{"formula": "N2H4 adsorbed on Ru(0001) precovered with 1.9 (MeCp) per nm²", "case": "1.59 nm² cell", "xc": "optB88-vdW//rev-vdW-DF2", "remark": "the same calculation in rev-vdW-DF2 missed its lab check on clean surfaces; the clean surface's cell may differ in width", "change in adsorption energy from the clean surface (positive if weaker) [eV]": 0.53}